| crystal | symmetry | experiment | functional | remark | E<sub>f</sub> [eV/atom] |
|---|---|---|---|---|---|
| CdGeP<sub>2</sub> chalcopyrite | - | formation enthalpy = -97.2 kJ/mol | PET-MAD-S 1.6 (machine-learned potential) | - | -0.17 |
| rutile GeO2 | P42/mnm | formation enthalpy = -580.2 kJ/mol (crII, 298.15 K) | PBEsol+D3(BJ) | doubtful: it includes the strain energy of another functional's geometry | -1.68 |
| SiO2 | Pna21 | SiO2 (α-quartz, P3121): formation enthalpy = -911 kJ/mol (298 K) | DFT (r2SCAN) | - | -3.02 |
| MoRuAl<sub>4</sub> | No. 65 | - | vdW-DF-cx | doubtful: it includes the strain energy of another functional's geometry | -0.30 |
| BiSbSeTe<sub>2</sub> | No. 11 | - | PBE+D3(BJ) | - | -0.24 |
| AgCuNiSn | No. 6 | - | DFT-PBEsol | - | 0.01 |
| In<sub>2</sub>Al<sub>6</sub>As<sub>5</sub>N<sub>3</sub> | No. 6 | - | r²SCAN+D4 | doubtful: it includes the strain energy of another functional's geometry | -0.57 |
| Al<sub>6</sub>As<sub>2</sub>PSb<sub>3</sub> | No. 157 | - | SevenNet-0+D3(BJ) (machine-learned potential) | - | -0.25 |